{"compound": "Cu2SiO4", "space_group": "No. 134", "method": "r²SCAN+U+rVV10", "energy of formation [eV per atom]": -1.7}
{"compound": "Sc2Be5C4", "space_group": "P63/mmc", "method": "r2SCAN", "energy of formation [eV per atom]": -0.4}